polar orthorhombic (Pca21) HfO2 with Er on 6.25% of the cation sites and compensating vacancies on 1.56% of the O sites, (111) film at -2% biaxial strain, one quasi-random Hf30Er2O63 cell, single domain, axis 1 the long one and 3 along the polarization as counted from fluorite by PBEsol (remark: not checked against measurements) => elastic stiffness constant C44 87 GPa, elastic stiffness constant C55 88 GPa, elastic stiffness constant C66 126 GPa
polar orthorhombic (Pca21) ZrO2 with Ca on 3.12% of the cation sites and compensating vacancies on 1.56% of the O sites, (111) film at -1% biaxial strain, one quasi-random Zr31CaO63 cell, single domain, axis 1 the long one and 3 along the polarization as counted from fluorite by PBEsol (remark: not checked against measurements) => elastic stiffness constant C44 79 GPa, elastic stiffness constant C55 80 GPa, elastic stiffness constant C66 112 GPa
ZrO2 (Pca2₁) doped with Ti at 25% of the cation sublattice, stress-free, one quasi-random Zr24Ti8O64 cell, single domain, axis 1 the long one and 3 along the polarization as counted from fluorite by LDA (remark: not checked against measurements) => elastic stiffness constant C44 77 GPa, elastic stiffness constant C55 76 GPa, elastic stiffness constant C66 119 GPa
polar orthorhombic (Pca21) ZrO2 with Er on 6.25% of the cation sites and compensating vacancies on 1.56% of the O sites, (111) film at 0% biaxial strain, one quasi-random Zr30Er2O63 cell, single domain, axis 1 the long one and 3 along the polarization as counted from fluorite by LDA (remark: not checked against measurements) => elastic stiffness constant C44 80 GPa, elastic stiffness constant C55 80 GPa, elastic stiffness constant C66 115 GPa
polar orthorhombic (Pca21) Hf0.5Zr0.5O2 with Sc on 6.25% of the cation sites and compensating vacancies on 1.56% of the O sites, (001) film at -1% biaxial strain, one quasi-random Hf15Zr15Sc2O63 cell, single domain, axis 1 the long one and 3 along the polarization as counted from fluorite by LDA (remark: not checked against measurements) => elastic stiffness constant C44 85 GPa, elastic stiffness constant C55 94 GPa, elastic stiffness constant C66 132 GPa
ZrO2 (Pca2₁) doped with Ce at 6.25% of the cation sublattice, (111) film at 0% biaxial strain, one quasi-random Zr30Ce2O64 cell, single domain, axis 1 the long one and 3 along the polarization as counted from fluorite by PBEsol (remark: not checked against measurements) => elastic stiffness constant C44 79 GPa, elastic stiffness constant C55 78 GPa, elastic stiffness constant C66 113 GPa
polar Pca2₁ phase of ZrO2 with 12.5 cat.% Ga and F on 6.25% of anion sites, stress-free, one quasi-random Zr28Ga4O60F4 cell, single domain, axis 1 the long one and 3 along the polarization as counted from fluorite by HSE06 (remark: not checked against measurements) => elastic stiffness constant C44 73 GPa, elastic stiffness constant C55 19 GPa, elastic stiffness constant C66 62 GPa
polar orthorhombic (space group No. 29) ZrO2 co-substituted with Al (6.25% of cation sites) and Y (6.25% of cation sites) plus compensating O-site vacancies (3.12% of O sites), stress-free, one quasi-random Zr28Al2Y2O62 cell, single domain, axis 1 the long one and 3 along the polarization as counted from fluorite by PBEsol (remark: not checked against measurements; a more distorted form of the stress-free polar phase is lower) => elastic stiffness constant C44 69 GPa, elastic stiffness constant C55 52 GPa, elastic stiffness constant C66 94 GPa
polar orthorhombic (Pca21) Hf0.5Zr0.5O2 with Ho on 6.25% of the cation sites and compensating vacancies on 1.56% of the O sites, stress-free, one quasi-random Hf15Zr15Ho2O63 cell, single domain, axis 1 the long one and 3 along the polarization as counted from fluorite by PBEsol (remark: not checked against measurements) => elastic stiffness constant C44 81 GPa, elastic stiffness constant C55 77 GPa, elastic stiffness constant C66 112 GPa
polar orthorhombic (Pca21) ZrO2 with Y on 6.25% of the cation sites and compensating vacancies on 1.56% of the O sites, (001) film at +1% biaxial strain, one quasi-random Zr30Y2O63 cell, single domain, axis 1 the long one and 3 along the polarization as counted from fluorite by r²SCAN+rVV10 (remark: not checked against measurements) => elastic stiffness constant C44 79 GPa, elastic stiffness constant C55 70 GPa, elastic stiffness constant C66 101 GPa
polar orthorhombic (Pca21) ZrO2 with Fe on 6.25% of the cation sites and compensating vacancies on 1.56% of the O sites, stress-free, one quasi-random Zr30Fe2O63 cell, single domain, axis 1 the long one and 3 along the polarization as counted from fluorite by r²SCAN+rVV10 (remark: not checked against measurements) => elastic stiffness constant C44 75 GPa, elastic stiffness constant C55 72 GPa, elastic stiffness constant C66 107 GPa
polar orthorhombic (Pca21) ZrO2 with Mg on 9.38% of the cation sites and compensating vacancies on 4.69% of the O sites, stress-free, one quasi-random Zr29Mg3O61 cell, single domain, axis 1 the long one and 3 along the polarization as counted from fluorite by PBEsol (remark: not checked against measurements; a more distorted form of the stress-free polar phase is lower) => elastic stiffness constant C44 58 GPa, elastic stiffness constant C55 64 GPa, elastic stiffness constant C66 78 GPa
polar orthorhombic (Pca21) HfO2 with Fe on 12.5% of the cation sites and compensating vacancies on 3.12% of the O sites, stress-free, one quasi-random Hf28Fe4O62 cell, single domain, axis 1 the long one and 3 along the polarization as counted from fluorite by HSE06 (remark: not checked against measurements) => elastic stiffness constant C44 79 GPa, elastic stiffness constant C55 56 GPa, elastic stiffness constant C66 91 GPa
polar orthorhombic (Pca21) Hf0.5Zr0.5O2 with Sm on 6.25% of the cation sites and compensating vacancies on 1.56% of the O sites, stress-free, one quasi-random Hf15Zr15Sm2O63 cell, single domain, axis 1 the long one and 3 along the polarization as counted from fluorite by LDA (remark: not checked against measurements) => elastic stiffness constant C44 85 GPa, elastic stiffness constant C55 84 GPa, elastic stiffness constant C66 119 GPa
polar orthorhombic (Pca21) HfO2 with Ca on 3.12% of the cation sites and compensating vacancies on 1.56% of the O sites, (001) film at -1% biaxial strain, one quasi-random Hf31CaO63 cell, single domain, axis 1 the long one and 3 along the polarization as counted from fluorite by LDA (remark: not checked against measurements) => elastic stiffness constant C44 93 GPa, elastic stiffness constant C55 97 GPa, elastic stiffness constant C66 137 GPa
polar orthorhombic (space group No. 29) ZrO2 co-substituted with Gd (6.25% of cation sites) and Sc (6.25% of cation sites) plus compensating O-site vacancies (3.12% of O sites), stress-free, one quasi-random Zr28Gd2Sc2O62 cell, single domain, axis 1 the long one and 3 along the polarization as counted from fluorite by PBEsol (remark: not checked against measurements; a more distorted form of the stress-free polar phase is lower) => elastic stiffness constant C44 67 GPa, elastic stiffness constant C55 64 GPa, elastic stiffness constant C66 92 GPa
polar orthorhombic (space group No. 29) Hf0.5Zr0.5O2 co-substituted with La (6.25% of cation sites) and Ce (3.12% of cation sites) plus compensating O-site vacancies (1.56% of O sites), stress-free, one quasi-random Zr15Hf14La2CeO63 cell, single domain, axis 1 the long one and 3 along the polarization as counted from fluorite by r²SCAN+rVV10 (remark: not checked against measurements) => elastic stiffness constant C44 84 GPa, elastic stiffness constant C55 76 GPa, elastic stiffness constant C66 110 GPa
Al/Nb co-substituted Pca2₁ HfO2 (Al on 6.25% of cation sites, Nb on 6.25% of cation sites), (001) film at 0% biaxial strain, one quasi-random Hf28Al2Nb2O64 cell, single domain, axis 1 the long one and 3 along the polarization as counted from fluorite by r²SCAN+rVV10 (remark: not checked against measurements) => elastic stiffness constant C44 92 GPa, elastic stiffness constant C55 83 GPa, elastic stiffness constant C66 125 GPa
HfO2 (Pca2₁) doped with Ce at 6.25% of the cation sublattice, (111) film at +2% biaxial strain, one quasi-random Hf30Ce2O64 cell, single domain, axis 1 the long one and 3 along the polarization as counted from fluorite by r2SCAN (remark: not checked against measurements) => elastic stiffness constant C44 86 GPa, elastic stiffness constant C55 61 GPa, elastic stiffness constant C66 108 GPa
polar orthorhombic (Pca21) HfO2 with Ce on 12.5% of the cation sites, (111) film at +2% biaxial strain, one quasi-random Hf28Ce4O64 cell, single domain, axis 1 the long one and 3 along the polarization as counted from fluorite by LDA (remark: not checked against measurements) => elastic stiffness constant C44 83 GPa, elastic stiffness constant C55 73 GPa, elastic stiffness constant C66 108 GPa
polar orthorhombic (Pca21) Hf0.5Zr0.5O2 with Al on 6.25% of the cation sites and compensating vacancies on 1.56% of the O sites, (001) film at 0% biaxial strain, one quasi-random Hf15Zr15Al2O63 cell, single domain, axis 1 the long one and 3 along the polarization as counted from fluorite by PBEsol (remark: not checked against measurements) => elastic stiffness constant C44 63 GPa, elastic stiffness constant C55 53 GPa, elastic stiffness constant C66 96 GPa
Hf0.5Zr0.5O2 (Pca2₁) doped with Ti at 6.25% of the cation sublattice, (001) film at -2% biaxial strain, one quasi-random Hf15Zr15Ti2O64 cell, single domain, axis 1 the long one and 3 along the polarization as counted from fluorite by LDA (remark: not checked against measurements) => elastic stiffness constant C44 92 GPa, elastic stiffness constant C55 105 GPa, elastic stiffness constant C66 154 GPa
polar orthorhombic (Pca21) Hf0.5Zr0.5O2 with Zn on 3.12% of the cation sites and compensating vacancies on 1.56% of the O sites, (111) film at 0% biaxial strain, one quasi-random Zr16Hf15ZnO63 cell, single domain, axis 1 the long one and 3 along the polarization as counted from fluorite by r²SCAN+rVV10 (remark: not checked against measurements) => elastic stiffness constant C44 85 GPa, elastic stiffness constant C55 83 GPa, elastic stiffness constant C66 120 GPa
polar orthorhombic (Pca21) Hf0.5Zr0.5O2 with Mg on 3.12% of the cation sites and compensating vacancies on 1.56% of the O sites, (001) film at +3% biaxial strain, one quasi-random Zr16Hf15MgO63 cell, single domain, axis 1 the long one and 3 along the polarization as counted from fluorite by PBEsol (remark: not checked against measurements) => elastic stiffness constant C44 71 GPa, elastic stiffness constant C55 44 GPa, elastic stiffness constant C66 80 GPa